DFT-LDA gives Al substituting for V in V2GaC (space group P63/mmc) (1 in 16) a D(E) averaged from about 0.4 eV below to about 0.4 eV above EF of 0.549 states/eV per atom. HISS predicts that LaCu2SnSb (space group Cmme) has a D(E) averaged from about 0.4 eV below to about 0.4 eV above EF of 0.114 states/eV per atom. HSE06 hybrid DFT predicts that FeIn2O4 (space group I4_1/amd, no. 141) has a D(E) averaged from about 0.4 eV below to about 0.4 eV above EF of 0.102 states/eV per atom, an electron spin polarization in an energy window around EF of -98.06 % and a largest on-site spin moment of 3.477 Bohr magnetons. HSE06 hybrid DFT predicts that Zr4Cd2O (space group P-1, no. 2) has a D(E) averaged from about 0.4 eV below to about 0.4 eV above EF of 0.602 states/eV per atom. r2SCAN meta-GGA gives CaIrAl4Si2 (space group P4/mmm, no. 123) a D(E) averaged from about 0.4 eV below to about 0.4 eV above EF of 0.201 states/eV per atom. HISS gives ZrTiMoIr (space group F-43m, no. 216) a D(E) averaged from about 0.4 eV below to about 0.4 eV above EF of 0.556 states/eV per atom. HSE06 hybrid DFT predicts that Hf2Zr3C2N3 (space group Cm, no. 8) has a D(E) averaged from about 0.4 eV below to about 0.4 eV above EF of 0.194 states/eV per atom. DFT (PBEsol) gives Cr at the Ta position in θ-TaN (space group P-6m2, no. 187) (1 in 18) a D(E) averaged from about 0.4 eV below to about 0.4 eV above EF of 0.166 states/eV per atom. MS0 gives Eu2Sn2O7 (space group Fd-3m) a D(E) averaged from about 0.4 eV below to about 0.4 eV above EF of 0.290 states/eV per atom, an electron spin polarization in an energy window around EF of 99.42 % and a largest on-site spin moment of 5.976 Bohr magnetons. DFT-LDA gives Sc5O2 (space group P-1) a D(E) averaged from about 0.4 eV below to about 0.4 eV above EF of 1.092 states/eV per atom. DFT (PBEsol) predicts that Mn at the Co position in CoB (space group I4_1/amd, no. 141) (1 in 16) has a D(E) averaged from about 0.4 eV below to about 0.4 eV above EF of 0.700 states/eV per atom, an electron spin polarization in an energy window around EF of -13.23 %, a total spin magnetic moment of the cell of 3.593 Bohr magnetons and a largest on-site spin moment of 1.466 Bohr magnetons. r2SCAN+rVV10 gives Rh2Si (space group Pnma, no. 62) a D(E) averaged from about 0.4 eV below to about 0.4 eV above EF of 0.626 states/eV per atom. r2SCAN meta-GGA gives a neutral C interstitial defect in TiTaRu6 (space group P4/mmm, no. 123) (32-atom cell) a D(E) averaged from about 0.4 eV below to about 0.4 eV above EF of 0.958 states/eV per atom. HLE17 gives a neutral Zn-on-Rh antisite in Ca2Rh3Zn (space group R-3m) (24-atom cell) a D(E) averaged from about 0.4 eV below to about 0.4 eV above EF of 0.542 states/eV per atom. HSE06 hybrid DFT gives a neutral Y-on-Al antisite defect in Y3Zn9Al2 (space group C2/m, no. 12) (28-atom cell) a D(E) averaged from about 0.4 eV below to about 0.4 eV above EF of 0.368 states/eV per atom. DFT (PBEsol) gives Si substituting for Sb (6-fold site) in YSb4Te7 (space group P-3m1) (1 in 12) (remark: doubtful) a D(E) averaged from about 0.4 eV below to about 0.4 eV above EF of 0.357 states/eV per atom. r2SCAN meta-GGA predicts that a neutral W-on-Nb antisite defect (site 1 of 5) in Nb14WZn (space group P4/mmm, no. 123) (32-atom cell) has a D(E) averaged from about 0.4 eV below to about 0.4 eV above EF of 1.016 states/eV per atom. optB88-vdW predicts that Sc2PdAg (space group Fm-3m, no. 225) has a D(E) averaged from about 0.4 eV below to about 0.4 eV above EF of 0.862 states/eV per atom. HSE06+D3(BJ) gives 1T-SiTe2 (remark: doubtful) a D(E) averaged from about 0.4 eV below to about 0.4 eV above EF of 0.278 states/eV per atom. r2SCAN-L gives Zr2RuGe2 (space group P4/mbm) a D(E) averaged from about 0.4 eV below to about 0.4 eV above EF of 0.431 states/eV per atom. HSE06 hybrid DFT predicts that MnCuIn2 (space group P4/mmm, no. 123) (remark: doubtful: it relaxed to a cell whose proportions differ from the given one's by over 8%) has a D(E) averaged from about 0.4 eV below to about 0.4 eV above EF of 0.358 states/eV per atom, an electron spin polarization in an energy window around EF of -18.01 %, an arithmetic mean of the Voigt and Reuss shear moduli of 12.87 GPa, a Hill Young's modulus EH of 36.06 GPa, a second-order elastic constant C11 of 100.6 GPa and a second-order elastic constant C12 of 50.09 GPa. r2SCAN meta-GGA gives Sb substituting for As in CaYNi2As2 (space group P-3m1) (5.56% Sb) a D(E) averaged from about 0.4 eV below to about 0.4 eV above EF of 0.486 states/eV per atom. r2SCAN meta-GGA predicts that a neutral Ru vacancy in Mo2RuAl5 (space group P4/mmm) (32-atom cell) has a D(E) averaged from about 0.4 eV below to about 0.4 eV above EF of 0.593 states/eV per atom. HSE12s predicts that Pd at the Co position in Heusler MnCo2Si (space group Fm-3m, no. 225) (1 in 16) has a D(E) averaged from about 0.4 eV below to about 0.4 eV above EF of 0.444 states/eV per atom, an electron spin polarization in an energy window around EF of -45.48 %, a total spin magnetic moment of the cell of 50.55 Bohr magnetons and a largest on-site spin moment of 3.832 Bohr magnetons.